We ran r²SCAN on the Ag3Te(0001) surface [No. 194] (4.7 Å film) and found that its ionization energy is 4.17 eV.
We ran r²SCAN on the Sb_{Te} defect (site 2 of 4) in SnPb5Te6 [No. 10] (1 in 12) (remark: doubtful: the cells may differ in a second way, such as a distortion that only some of them made, so their differences needn't come from the stated change) and found that its lattice constant a is 7.932 Å, its lattice constant b is 4.541 Å, its lattice constant c is 11.41 Å, its mean distance from the doped site to its 6 nearest neighbours is 3.161 Å and its change in volume per atom is -0.573 %.
When the (010) surface of Ag3Zn3Ga2 [C2/m] (8.5 Å film) is calculated with PBEsol, the surface energy is 0.98 J/m2.
We ran r²SCAN+SOC on Pd substituting for Au (site 2 of 3) in La2Au4Ga3Al [C222] (1 in 12) and found that its density of states within about 0.4 eV of the Fermi level is 0.479 states/eV per atom.
When the InCo2Hf2(100) surface [No. 127] (7.1 Å film) is calculated with r²SCAN, the surface energy is 1.95 J/m2.
When the NiWTi2(110) surface [No. 123] (4.4 Å film) is calculated with LDA (remark: doubtful: it includes the strain energy of another functional's geometry), the surface energy is 2.62 J/m2.
We ran HSE06 on the V2ZrCaO8(100) surface [No. 119] (3.5 Å film) and found that its surface energy is 0.59 J/m2.
We ran PET-OMat-S (machine-learned potential) on SnPtNi [No. 11] and found that its volume is 16.6 Å³/atom.
When the neutral V_{Ba} defect (12-fold site) in BaBr2F8 (barium tetrafluorobromate) [No. 82] (44-atom cell) is calculated with r²SCAN, the net spin moment of the cell is 2 μB and the largest spin moment on one atom is 0.108 μB.
We ran HSE06 on V2MnCa2O8 [No. 12] and found that its mean distance from V to its 4 nearest neighbours is 1.870 Å and its mean distance from Mn to its 4 nearest neighbours is 1.880 Å.
When Ti2MnRh2AuGa2 [P-4m2] is calculated with HSE06, the volume is 14.1 Å³/atom.
When Al4PtRu [No. 166] is calculated with r²SCAN, the lattice constant a is 4.138 Å and the lattice constant c is 20.46 Å.
We ran PET-OMat-S (machine-learned potential) on the Li_{Pd} defect in Au3PdZr2 [No. 99] (1 in 4) and found that its substitution energy is 1.19 eV.
When SnHf3S4Se2Te2 [No. 8] is calculated with r²SCAN+D3(BJ), the energy of formation is -1.24 eV/atom.
We ran r²SCAN on Ni5Mo [No. 189] and found that its volume is 11.2 Å³/atom.
We ran HSE12s on the Ni2RhRu(100) surface [No. 119] (7.2 Å film) (remark: doubtful: it includes the strain energy of another functional's geometry) and found that its surface energy is 2.73 J/m2.
We ran r²SCAN on the Cd_{In} defect (site 2 of 4) in AlGaIn4Sb6 [No. 25] (1 in 8) (remark: doubtful) and found that its substitution energy is -0.01 eV.
When the neutral Y_{Rh} defect in PdRh2Y5 [No. 69] (32-atom cell, from the pure elements) is calculated with PBEsol (remark: doubtful: it relaxed to a cell whose proportions differ from the given one's by over 8%), the defect formation energy is 3.89 eV.
We ran HSE06 on a film, in (11-20) orientation, of SnTa4C2P (about 8 Å thick (on the ordered crystal's own axes), with Ge for the outermost Sn) and found that its theoretical band gap is 0.00 eV.
When AgCo2Nb4 [No. 65] is calculated with HSE06, the density of states within about 0.4 eV of the Fermi level is 0.620 states/eV per atom, the shear modulus (Hill average) is 104.5 GPa, the Young's modulus (Hill average) is 267.5 GPa, the highest zone-centre vibration of the computed cell is 346.1 cm⁻¹, the energy of mixing from Nb4Co3 and Nb4Ag3 in the P6/mmm structure is 73.90 meV/atom and the Poisson's ratio (Hill average) is 0.280.
When the neutral F_{i} defect in KRb2As [No. 194] (32-atom cell, from the pure elements) is calculated with LDA (remark: doubtful: it includes the strain energy of another functional's geometry), the defect formation energy is -4.74 eV.
We ran r²SCAN+SOC on the AuLiP2(010) surface [No. 12] (11.3 Å film) (remark: doubtful: it includes the strain energy of another functional's geometry) and found that its surface energy is 0.83 J/m2.
When a 2D sheet of HgBr2 (mercuric bromide) [No. 164] (4 layers) is calculated with mBEEF, the ionization energy is 7.53 eV.
When the Br_{Te} defect in Bi4Pt3Te2 [No. 157] (1 in 6) is calculated with r²SCAN+SOC, the density of states within about 0.4 eV of the Fermi level is 0.403 states/eV per atom.